DFT results

We ran hybrid DFT (HSE06) on Cd on Ga's site next to Sn on Ga's site in wurtzite GaN (P63mc) (charge +1, spin 1/2, about Cs symmetry, nucleus: Cd with 4 N at 2.13 to 2.25 Å, part of the defect, 2.25 Å from the atom with the most spin) (remark: the isotropic part lacks core polarization) and found that its ¹¹¹Cd isotropic hyperfine coupling constant is 422 MHz and its anisotropic ¹¹¹Cd hyperfine coupling constant b (A∥ = a + 2b) is -51.5 MHz.